Computed values

formula  space group  case  theory  remark  result
MnPt7  R-3m  -  LDA  doubtful  density of states within about 0.4 eV of the Fermi level 1.085 states/eV per atom
C₁₂H₁₄MnN₄O₁₄  P1̄, No. 2  -  r²SCAN+rVV10+SOC  -  largest spin moment on one atom 4.252 μB; largest orbital moment on one atom, in size 0.011 μB
Cu2Ag  I4/mmm  -  PET-OMat-S (machine-learned potential)  -  shear modulus (Hill average) 32.47 GPa; Young's modulus (Hill average) 89.26 GPa; elastic constant C11 157.5 GPa; elastic constant C12 89.37 GPa; elastic constant C13 112.1 GPa; elastic constant C33 125.9 GPa
ScCl₃  P6₃/m, No. 176  -  SevenNet-l3i5 (machine-learned potential)  doubtful: it relaxed to a cell whose proportions differ from the given one's by over 8%  shear modulus (Hill average) 4.09 GPa; Young's modulus (Hill average) 10.29 GPa; elastic constant C11 2.63 GPa; elastic constant C12 1.31 GPa; elastic constant C13 1.21 GPa; elastic constant C33 97.87 GPa
Bi₂SSe₂  C2/m, No. 12  under 0.5 GPa  r²SCAN+D3(BJ)  -  mean electron mass 0.22 m_e
AgGaGeSe₄  I4̄, No. 82  -  PBEsol  -  elastic constant C13 30.96 GPa; elastic constant C33 56.20 GPa; elastic constant C44 28.26 GPa; Poisson's ratio (Hill average) 0.268; longitudinal speed of sound in a polycrystal 3.380 km/s; transverse speed of sound in a polycrystal 1.902 km/s
TaNb₂WS₈  P6̄m2, No. 187  -  LDA  -  theoretical band gap 0.00 eV
InGa₂S₃  C2/m, No. 12  -  rev-vdW-DF2  -  volume 23.4 Å³/atom
TiPt2S6  R-3  at 1.5 GPa  HSE06+D3  -  theoretical smallest direct gap 1.702 eV; hole mass (harmonic mean over directions) 0.887 m_e
Au6Cu5  Immm  -  PBEsol  -  energy of formation -0.02 eV/atom
NbS  P6̄m2, No. 187  (0001) plane strained biaxially by +2.25%, remaining dimensions unchanged  r2SCAN  -  mean distance to the nearest neighbour 2.558 Å; shortest distance from Nb to its first shell of neighbours 2.558 Å; longest distance from Nb to its first shell of neighbours 2.558 Å
Hf₂Ga₃  Cmcm, No. 63  -  PBEsol  -  longest distance from Hf to its first shell of neighbours 3.091 Å
Ag₅NiSn₂  R3m, No. 160  -  r2SCAN  doubtful: it includes the strain energy of another functional's geometry  energy of formation 0.09 eV/atom
HfZrTi2Si8  Pm  -  optB88-vdW  doubtful: it includes the strain energy of another functional's geometry  energy of formation -0.48 eV/atom
NpN  P6₃mc, No. 186  -  PET-OMat-S (machine-learned potential)  -  elastic Debye temperature 251.9 K
GaAl₄P₅  I4̄m2, No. 119  -  SCAN  -  hole mass (harmonic mean over directions) 0.338 m_e